Simulation summary

[rev-vdW-DF2] reaction Rh(C2H4)2(acac)* → Rh(CH3C(O)CHC(CH2)O)(C2H4)2* + H* on Rh(111) precovered with 10.2 O per nm², 1.57 nm² cell, acac: acetylacetonate: r(C···H) of the scissile bond in the transition structure = 1.63 Å, imaginary frequency of the transition state (magnitude, rigid slab) = 872 cm⁻¹, net Bader charge on the adsorbate in the activated complex = 0.47 e, zero-point energy correction to the forward activation energy = -0.17 eV
[HSE06 on r2SCAN geometries] SiGe:Se (F-43m, [Se] = 1.5×10²¹ cm⁻³, 6.25% of the Ge sublattice), ordered alloy, periodic array of neutral dopants, at the undoped r2SCAN lattice, no spin-orbit coupling (remark: not checked against measurements; its carriers are neither clearly free nor bound; the conduction band edge is ill-defined): shift of the lowest split CBM level upon doping = -0.464 eV, spectral weight (split conduction band edge, lowest level) = 58 %, ΔE_C on doping, 2nd-lowest sublevel of the split edge = 0.220 eV, unfolding weight of the second CBM sublevel in order of increasing energy = 36 %
[r2SCAN with a full core hole] amorphous In-Zn-O with In:Zn = 5:1, O atom (neighbours In at 2.06 Å (which has 4 O), In at 2.13 Å (6 O), In at 2.13 Å (6 O), In at 2.46 Å (6 O)), defect-free, quenched sample 5, 1 eV broadening, energy scale calibrated to ZnO's measured peak (remark: not checked against measurements; a learned potential made the glass): cross section at the 1st of 2 maxima in the O K-edge NEXAFS spectrum = 0.87 Mb, maximum cross-section σ_max of O K-edge absorption peak 2 of 2 = 0.85 Mb
[HSE06 (partly with r2SCAN force constants) + T-matrix and Boltzmann transport] diamond cubic silicon, S_{Si}, neutral, 1e20 defects/cm³ (remark: the same calculation in r2SCAN missed its lab check; rough, as its electronic state depends on the k-points; the force constants are rough): mean defect scattering rate of 1 THz phonons = 1.3 ns⁻¹, mean defect scattering rate of 1.5 THz phonons = 9.7 ns⁻¹, mean defect scattering rate of 2 THz phonons = 60 ns⁻¹, mean defect scattering rate of 3 THz phonons = 260 ns⁻¹, mean defect scattering rate of 4 THz phonons = 130 ns⁻¹, mean defect scattering rate of 6 THz phonons = 130 ns⁻¹
[PBEsol ΔSCF on r2SCAN+rVV10 geometries] AlN(10-10), with one NH2 on each top Al and one H on each top N, C atom (bonded to 3 H and In; one of 3 alike) of intact adsorbed InMe3, coverage 1.08 per nm² (remark: its lab check passed, but had no case like this): C 1s binding energy (referenced to the vacuum level of the adsorbate-free surface, calibrated to one measured line) = 287.56 eV
[r2SCAN-D4/SMD//B3LYP-D4] the aqueous cleavage of the Si-H bond of Si(SiH3)2(OH)-H (a cluster model of silicon) by water (helped by H3PO4), 3 further explicit waters, etchant at 1 mol/L, associative path (remark: this method missed its lab check; the change with temperature is unreliable): log10 k (Eyring, per bond, k in s⁻¹, 80 °C, 1 M etchant) = -2.5, log10 k (Eyring, per bond, k in s⁻¹, 160 °C, 1 M etchant) = -1.6
[r2SCAN-D4/SMD//B3LYP-D4] HF₂⁻-mediated Ti–O bond scission in the TiO₂ model cluster Ti(OH)₃-OTi(OH)₃ in water, no further explicit waters, etchant at 1 mol/L, a path on which the metal first binds the new group (remark: this method missed its lab check; includes the metal's uptake of water; the metal may hold too few waters; with so few waters the separated reactants lie too high, so the etchant seems too reactive; forms with a further bridge, which can be much lower, were left out): ΔG_RC relative to isolated reactants (T = 25 °C) = -25.0 kJ/mol, Gibbs free energy difference ΔG at 25 °C of transition state 1 (Ti-F formation accompanied by H transfer) with respect to the sum of the isolated reactants = -12.0 kJ/mol, G_rel of the 1st intermediate (intact bond, new metal-bound group other than H2O, T = 25 °C, referenced to separated reactants) = -48.1 kJ/mol, Gibbs energy of the Ti–F bond-forming transition state (TS2) at 25 °C measured from the reactants at infinite separation = -29.1 kJ/mol, ΔG(IM2) relative to isolated reactants (bond unbroken, new metal-bound group other than H₂O, T = 25 °C) = -70.2 kJ/mol, ΔG‡ for Ti-O bond cleavage via TS3 measured from the separated reactants at 25 °C = -21.3 kJ/mol
[GGA-PBEsol] Y segregated to the coincidence interface between Mo(001) and TiN(001), one solute atom per 0.79 nm², matched at 8:9 surface cells, rotated by 45°, TiN strained by -0.7% and -0.7% (remark: the same calculation in r2SCAN missed its lab check; an idealized interface, with no sites tried inside the TiN): Rice-Wang ΔW_sep per solute, solute retained on the cleaved TiN surface (< 0 embrittling) = 2.69 eV
[r²SCAN] 4H-silicon carbide, Mg_{Si}, 4H polytype, charge +1, C3v symmetry, local vibrational mode: the 2nd highest of 3, mostly of atoms other than the defect's Mg, degenerate, in a phonon gap: kinetic energy distribution (KED) fraction for one carbon atom 2.11 Å from the defect's magnesium = 0.39, kinetic energy distribution (KED) fraction for one carbon atom 2.15 Å from the defect's magnesium = 0.18, kinetic energy distribution (KED) fraction for one carbon atom 2.10 Å from the defect's magnesium = 0.02
[r2SCAN with HSE06 band edges] rutile magnesium fluoride (P4₂/mnm, no. 136), Agᵢ (remark: a lower state may be missing; the guest may have taken a host atom's site; a further charge may be stable): highest stable charge q = 2 e, minimum stable charge state = -1 e
[r²SCAN] polar orthorhombic (Pca21) ZrO2 with Si on 3.12% of the cation sites and Sn on 3.12% of the cation sites, stress-free, one quasi-random Zr30SiSnO64 cell, lowest unconstrained path found for polarization reversal in 32 formula units (remark: not checked against measurements; the path passes a structure below both polar states): transition-state energy for polarization switching, relative to the initial polar state = 1.5 meV per formula unit
[harmonic transition-state theory on r2SCAN+rVV10//rev-vdW-DF2] reaction cyclo[C(CH2CH3)CH2CH2CHCH]* → EtCpH* + H* on Al-terminated NiAl(100), EtCpH: 1-ethylcyclopentadiene (remark: the same calculation in rev-vdW-DF2 missed its lab check on barriers; the barrier may be too low, as DFT didn't follow the whole path): 200 °C forward rate constant, log10(k/s⁻¹) = 4.7, 300 °C forward rate constant, log10(k/s⁻¹) = 6.2, 400 °C forward rate constant, log10(k/s⁻¹) = 7.3, log10 of the reverse reaction rate per site in s⁻¹ at unit coverages and 300 °C = 1.4
[PBEsol at r2SCAN's lattice] orthorhombic hafnium oxide (Pca2₁, no. 29), C_{O}, charge +2, at a 4-fold site of O, C1 symmetry, local vibrational mode: the highest of 2, mainly a stretch of O-C (remark: its lab check passed, but had no case like this): ω_harm = 864 cm⁻¹
[GGA-PBEsol] tetragonal titanium trialuminide (I4/mmm, no. 139), randomly located carbon interstitial defects (C_i), D022 structure, 6.2 per 100 lattice sites: calculated density = 3.43 g cm⁻³, volume dilatation referred to a perfect lattice of as many sites (uncertain by no less than 0.5 percentage points) = 2.4 %
[GGA-PBEsol] cubic copper (Fm-3m, no. 225), atomic silicon adsorbed on the (100) surface, unreconstructed, with the step along [011], on the vicinal (9 -1 1) surface with terraces 11.4 Å wide, one Si per 7.6 Å of step, with Si at the step, bonded to 2 Cu of the step's foot, 2 Cu of the terrace and 1 Cu of the step's edge (remark: not checked against measurements): E − E(most stable terrace site) = -0.38 eV
[HSE] HZO (Pc, no. 7), Hᵢ-La_{Zr} pair, polar orthorhombic phase, Hf and Zr in alternate (001) planes, charge +1, spin 1/2, about C1 symmetry, nucleus: Zr with 7 O at 2.02 to 2.27 Å, 2.12 Å from the atom with the most spin (remark: a lower, rearranged state exists; the isotropic part is numerically unsure by about 3 MHz; the isotropic part lacks core polarization): isotropic hyperfine parameter a for zirconium-91 = 16.3 MHz
[r²SCAN] amorphous In2O3, O atom (bonded to 3 In; 1.88 Å from the defect) at interstitial H (charge -1; as a hydroxyl; nearest metals In at 2.5 Å, In at 2.6 Å, In at 2.8 Å, In at 2.9 Å and In at 3.0 Å) (remark: such values missed their lab check; a learned potential made the glass; it may ionize in a larger cell; metals trap two of the electrons, and in HSE06 such forms are almost never as stable as charge +1; includes a lasting rearrangement of the glass; the sign means little, as η is near 1): ¹⁷O quadrupolar coupling constant C_Q = 2.31 MHz, η (EFG) = 1
[r2SCAN-D4//ωB97X-D3(BJ)] the gas-phase dissociative ionization e⁻ + Ni(CO)2(NCMe) → Ni(CO)2⁺ + MeCN + 2 e⁻, NCMe: acetonitrile (remark: not checked against measurements): thermochemical threshold at 0 K = 9.60 eV
[r²SCAN] zircon-type hafnium silicate, N_{O}-La_{Hf} pair, in its lowest form at each charge (remark: the pair may not be bound; not checked against measurements): relaxation volume (charge state -1, electron reservoir at the VBM) = 20.1 Å^3, relaxation volume in charge state -1 with the Fermi level at the conduction band minimum = 16.1 Å^3
[LAK on r2SCAN geometries] InGaZnO₄ with an amorphous structure, O atom (bonded to 1 In, 1 Ga and 1 Zn; 2.79 Å from the defect) at an O vacancy holding one H (charge -1; as H on metal; the missing O was bonded to 2 In, 1 Ga and 1 Zn; nearest metals In at 1.8 Å, Zn at 1.9 Å, Ga at 2.3 Å, In at 2.6 Å and Zn at 3.0 Å) (remark: such values missed their lab check; a learned potential made the glass; it may ionize in a larger cell; metals trap two of the electrons, and in HSE06 such forms are almost never as stable as charge +1): ¹⁷O quadrupolar coupling constant C_Q = 4.74 MHz
[r²SCAN] amorphous Ga-Zn-O with Ga:Zn = 2:1, O atom (bonded to 2 Ga and 1 Zn; 3.73 Å from the defect) at an O vacancy with one H 2.2 Å away (charge -1; as H on metal; the missing O was bonded to 2 Ga and 1 Zn; the metals nearest to the vacant site are Ga at 1.2 Å, Zn at 1.9 Å, Ga at 2.4 Å, Ga at 2.7 Å and Zn at 3.1 Å) (remark: such values missed their lab check; a learned potential made the glass; metals trap two of the electrons): ¹⁷O quadrupolar coupling constant C_Q = 5.00 MHz, η (EFG) = 0.58
[r2SCAN+rVV10] Q³ α-cristobalite SiO₂(101) surface (4.9 SiOH nm⁻²), band of the O-H stretch of weakly hydrogen-bonded OH bonded to Si (one mode per cell) at the reacting site before the step O-Hf(C5H5)(NMe2)(OH)* + H2O → O-Hf(C5H5)(OH)2* + HNMe2 (earlier: HfCp(NMe2)3 binds at O-H and loses NMe2 as HNMe2, then H2O replaces the grafted group's NMe2 with OH, releasing HNMe2), 1.6 nm² cell (remark: not checked against measurements): per-cell infrared absorption intensity for light polarized normal to the surface = 99 km/mol
[LDA] bilayer of PtSSe (Se-Pt-S from the bottom) on GaS in AbbA AbC stacking, sites lettered from the bottom, anions in capitals, strained to a common lattice (remark: not checked against measurements): ΔE relative to the AbbA BcA configuration = 57.79 meV per unit cell, vdW gap d_vdW (atomic plane to atomic plane) = 3.752 Å, electrostatic potential offset between vacuum plateaus (top minus bottom) = -738.9 mV
[r²SCAN] amorphous In-Ga oxide (In:Ga = 1:5), O atom (bonded to 1 In and 3 Ga; 2.41 Å from the defect) at interstitial H (charge -1; as a hydroxyl; nearest metals Ga at 2.5 Å, In at 2.7 Å, Ga at 2.7 Å, Ga at 2.9 Å and Ga at 2.9 Å) (remark: not checked against measurements; a learned potential made the glass; metals trap two of the electrons, and in HSE06 such forms are almost never as stable as charge +1; without the cell's charged background, about 0.2 eV higher per unit of positive charge; with the core hole its sign may differ): initial-state contribution to the O 1s binding energy shift from the average over O atoms in the defect-free film = 0.30 eV, O 1s binding energy shift without final-state effects, relative to the same atom in the absence of the defect = -0.12 eV